Calculated properties

r²SCAN ΔSCF predicts that Mg_Si–V_C in 4H-SiC (4H polytype, charge 0, on the C site with 4 Si at 1.88 to 1.90 Å and the Si site with 4 C at 1.88 to 1.89 Å, atom: Mg with 3 C at 2.08 to 2.10 Å, part of the defect) (remark: such values missed their lab check, which had only other elements; the frozen core may make Mg's shifts 10 to 20% too large) has a ΔE_B(Mg 2p) relative to Mg_Si (q = -2) of 1.68 eV, an initial-state contribution to the Mg 2p core-level shift relative to substitutional Mg on the Si site in charge state -2 of 1.71 eV and a Mg 2p XPS shift due to final-state effects (referenced to magnesium substituting for silicon in the -2 charge state) of -0.03 eV. PBEsol ΔSCF on r²SCAN geometries gives Mg on In's site next to Mo on In's site in bixbyite In2O3 (Ia-3) (charge +2, on the In site with 6 O at 2.18 Å and the In site with 6 O at 2.13 to 2.23 Å, atom: Mg with 6 O at 2.03 to 2.51 Å, part of the defect) (remark: such values missed their lab check, which had only other elements; the frozen core may make Mg's shifts 10 to 20% too large) a ΔE_B(Mg 2p) relative to Mg_In (q = -1) of 1.23 eV. PBEsol ΔSCF on r²SCAN geometries gives Al on Mg's site next to a vacancy of O in MgO (Fm-3m) (charge +1, atom: Mg with 5 O at 2.08 to 2.12 Å, 2.1 Å from the defect) (remark: such values missed their lab check, which had only other elements; the frozen core may make Mg's shifts 10 to 20% too large) a Mg 2p core-level shift relative to the perfect crystal of 0.12 eV. PBEsol ΔSCF on r²SCAN geometries predicts that Mg on Hf's site next to Mg on Hf's site in monoclinic HfO2 (P21/c) (charge -2, atom: Mg with 6 O at 2.05 to 2.32 Å, part of the defect) (remark: such values missed their lab check, which had only other elements; the frozen core may make Mg's shifts 10 to 20% too large) has a ΔE_B(Mg 2p) relative to Mg_Hf (q = -2) of 0.15 eV. r²SCAN ΔSCF gives In_Ga–Mg_Ga in monoclinic Ga2O3 (charge -1, on the Ga site with 6 O at 1.94 to 2.07 Å, atom: Mg with 6 O at 1.98 to 2.15 Å, part of the defect) (remark: such values missed their lab check, which had only other elements; the frozen core may make Mg's shifts 10 to 20% too large) a ΔE_B(Mg 2p) relative to Mg_Ga (q = -1) of 0.01 eV, an initial-state contribution to the Mg 2p core-level shift relative to substitutional Mg on the Ga site in charge state -1 of 0.01 eV and a Mg 2p XPS shift due to final-state effects (referenced to magnesium substituting for gallium in the -1 charge state) of 0.00 eV. r²SCAN ΔSCF predicts that Mg on Ga's site next to Si on Ga's site in zinc-blende GaP (F-43m) (charge 0, atom: Mg with 4 P at 2.45 to 2.50 Å, part of the defect) (remark: such values missed their lab check, which had only other elements; one k-point can split like atoms by about 0.3 eV; the frozen core may make Mg's shifts 10 to 20% too large) has a ΔE_B(Mg 2p) relative to Mg_Ga (q = -1) of 0.38 eV, an initial-state contribution to the Mg 2p core-level shift relative to substitutional Mg on the Ga site in charge state -1 of 0.37 eV and a Mg 2p XPS shift due to final-state effects (referenced to magnesium substituting for gallium in the -1 charge state) of 0.01 eV. r²SCAN ΔSCF predicts that Ga_Al–Mg_Al in corundum (Al2O3) (charge -1, atom: Mg with 6 O at 1.94 to 2.09 Å, part of the defect) (remark: such values missed their lab check, which had only other elements; the frozen core may make Mg's shifts 10 to 20% too large) has a ΔE_B(Mg 2p) relative to Mg_Al (q = -1) of 0.01 eV, an initial-state contribution to the Mg 2p core-level shift relative to substitutional Mg on the Al site in charge state -1 of 0.02 eV and a Mg 2p XPS shift due to final-state effects (referenced to magnesium substituting for aluminum in the -1 charge state) of -0.01 eV.